{"formula": "bare Ru(0001)", "case": "intact adsorbed HexSH, coverage 0.99 per nm²", "xc": "r2SCAN on r2SCAN+rVV10 geometries", "remark": "at best metastable, as a reacted form is lower", "work function Φ of the adsorbate/substrate system [eV]": 3.86}
{"formula": "clean RuAl(110)", "case": "intact adsorbed N2H4, coverage 1.00 per nm²", "xc": "r2SCAN on r2SCAN+rVV10 geometries", "work function Φ of the adsorbate/substrate system [eV]": 3.31}